Computed values

bare Mo(110) slab, surface Mo atom (bonded to 10 Mo, and to 3 C of the adsorbate; level with the adsorbate-free surface's top heavy atom) beside intact adsorbed RuCp2, at a coverage of 0.89/nm² by r²SCAN on r²SCAN+rVV10 geometries (remark: partly dissociated, with a bond stretched by over 18%) => Bader atomic charge q(Mo) in the electronic ground state 0.33 e, Bader charge of Mo with the core hole (hole charge included) -0.14 e
amorphous SiO₂ sandwiched between Mo(110) electrodes with 1.8 additional O atoms/nm², Mo atom (bonded to 1 Ti at 2.59 Å, 10 Mo at 2.61 to 3.20 Å and 1 Si at 2.88 Å; bonded to the added Ti; in the electrode's outer plane) at Ti on Si's site (2.5 Å into the amorphous SiO2 from the electrode's outer plane) in a stack by DFT (r2SCAN) (remark: one small model of the interface; the stack has a lower, rebuilt form; includes a wider rearrangement of the stack) => net atomic charge of Mo from Bader analysis of the ground state -0.13 e
bare Ru(0001) slab, Mo atom (bonded to 4 N, and to Ru of the surface) of intact adsorbed Mo(NtBu)2(NMe2)2, at a coverage of 0.63/nm² by r²SCAN on r²SCAN+rVV10 geometries (remark: partly dissociated, with a bond stretched by over 18%) => Bader atomic charge q(Mo) in the electronic ground state 1.69 e, Bader charge of Mo with the core hole (hole charge included) 1.26 e, core-hole-induced increase in the adsorbate's Bader electron count (overestimates CT) 1.13
fluorinated hexagonal (wurtzite) ZnO(101̄0) with a surface F density of 11.9 nm⁻², Mo atom (bonded to 6 F, and to O of the surface) of intact adsorbed MoF6, at a coverage of 0.75/nm² by r²SCAN on r²SCAN+rVV10 geometries (remark: the surface is metastable, as it has a lower form; partly dissociated, with a bond stretched by over 18%; at best metastable, as a reacted form is lower; a bond of the surface opens) => Bader atomic charge q(Mo) in the electronic ground state 3.00 e
unpassivated silicon (100) in the p(2×2) tilted-dimer structure, Mo atom (in ClMoO2; bonded to 2 O and Cl, and to Si of the surface) of reacted MoO2Cl2 (split into ClMoO2 (on Si) and Cl (on Si)), at a coverage of 0.85/nm² by r²SCAN on r²SCAN+rVV10 geometries (remark: other products may be lower) => Bader atomic charge q(Mo) in the electronic ground state 1.57 e, m_spin at the Mo site (ground state) 1.60 μB